gas-phase dissociative ionization e⁻ + SiF4(thf) → SiF3(thf)⁺ + F + 2 e⁻, thf: tetrahydrofuran by ωB97M-V//ωB97X-D3(BJ) (remark: not checked against measurements) → thermochemical threshold E_th(0 K) 11.79 eV
an O vacancy near the interface of SiO2 on the polar faces of GaN, 3.6 Å into the amorphous SiO2 from interface 1, the Ga face, (0001), of GaN against SiO2, at a site bonded to 2 Si, Fermi level at the VBM of GaN, against O2 molecules by HISS (remark: one site in one model; a nearby site is lower; a lower state of another sort isn't counted; not converged with the cell's size; not checked against measurements) → E_form(q = +2) 0.56 eV
a-Si₃N₄ with an areal density of 4.3 per nm² for NH₂ and 4.3 per nm² for NH, tetrakis(ethylmethylamido)hafnium adsorbed on a full inhibitor layer of acetylacetone (enol) (bound by Hacac + NH2* → C5H7O2* + NH3; 3.4 per nm²), 1.16 nm² cell by rev-vdW-DF2//r²SCAN+rVV10 (remark: not checked against measurements; one patch of a glass that a learned potential made; the slab has a lower form) → energy of molecular adsorption, with negative values meaning bound -0.72 eV
bare W(110), O atom (bonded to C, and to W of the surface) of intact adsorbed Mo(CO)6, coverage 0.88 per nm² by r²SCAN+rVV10 (remark: at best metastable, as a reacted form is lower) → internuclear distance of the oxygen-carbon bond 1.28 Å, interatomic distance of the O-W bond (adsorbate to substrate) 2.11 Å, vertical distance above the highest heavy atom of the adsorbate-free surface 2.2 Å